DFT results

formula & case & functional & remark & solution energy at the most stable site (per atom, from diamond) [eV] \\
\hline
excess carbon atom in a-Ta4N5 & single supercell, most stable site, Ta neighbour distances 2.11, 2.18, 2.22, 2.24, 2.26 Å, ZPE-uncorrected & RPBE on rescaled r2SCAN geometries & not checked against measurements; a cell of the glass isn't fully settled; a most stable site has a host atom moved to another place, and a lower one may have been missed; a learned potential made the glass & -0.48 \\